r²SCAN+U+rVV10 predicts that a (10-10)-oriented 2H-copper scandium oxide surface (P6<sub>3</sub>/mmc) has a surface energy σ of 1.10 J/m².